## hexagonal lanthanum palladium tin germanide (La₃PdSn₃Ge₂) (space group P-62m), (10-10) slab, 19.8-Å-thick slab
HSE results
computed electronic band gap: 0.00 eV

## tetragonal Zr₂NbBi intermetallic (space group P4/mmm), (110) slab, 7.8-Å-thick slab
r2SCAN+SOC results
computed electronic band gap: 0.00 eV